First-principles data

* isolated neutral Li–Li diatomic system, lowest-lying state found, measured from the free-atom dissociation limit: scalar-relativistic CCSD(T) (remark: not checked against measurements; less sure, as one determinant describes the pair poorly) interatomic potential energy U(r) at r = 0.7 Å 17.86 eV, interatomic potential energy U(r) at r = 0.8 Å 11.73 eV, interatomic potential energy U(r) at r = 0.9 Å 8.121 eV, interatomic potential energy U(r) at r = 1 Å 5.898 eV, interatomic potential energy U(r) at r = 1.1 Å 4.438 eV, interatomic potential energy U(r) at r = 1.2 Å 3.397 eV
* bare TiN(100) slab, reaction MoF6 → MoF6* (between the inhibitors) at a full inhibitor layer of butanal (bound by butanal → C4H7O* + ½ H2; 5.6 per nm²), A = 1.78 nm², P = 10 Pa: transition-state theory on optB88-vdW//r2SCAN+rVV10 (remark: not checked against measurements; from a constrained structure, not a true saddle; the top may be a constrained point on the way into the layer; with estimated vibrations) log10 kr (reverse reaction, kr in s⁻¹) at 400 °C -3.1, log10 of the reaction probability per impingement at T = 400 °C -0.1
* amorphous indium gallium zinc oxide with an atomic ratio of In:Ga:Zn = 5:1:6, Zn atom (neighbours O at 1.87, 1.91, 1.94 and 2.07 Å; H at 1.76 Å; nearest metal Zn at 2.79 Å; 1.76 Å from the defect) at interstitial H (charge 0; as H on metal; nearest metals Zn at 1.6 Å, Zn at 1.8 Å, Zn at 2.4 Å, Zn at 3.2 Å and Zn at 3.3 Å): r2SCAN meta-GGA (remark: a learned potential made the glass; the structure isn't a minimum in HSE06; this form is never the stable one in HSE06) s contribution to the local spin moment in the PAW sphere -0.013 electrons, on-site p spin magnetisation within the PAW radius -0.014 electrons, l = 2 spin population in the atom's PAW augmentation sphere 0.139 electrons
* diamond cubic Si (Fd-3m), Au on Si's site, charge +1, spin 1, about Cs symmetry, nucleus: Si with 4 Si at 2.35 to 2.36 Å, 5.95 Å from the atom with the most spin, mean of 2 alike: HSE06 hybrid DFT (remark: the ground state is unsure) net unpaired spin inside the atomic Voronoi polyhedron 0.030 electrons, atomic s spin population ρs (PAW sphere) 0.002 electrons, spin-up minus spin-down p occupation in the atom's PAW sphere 0.013 electrons, d contribution to the site's PAW-sphere spin magnetisation 0.001 electrons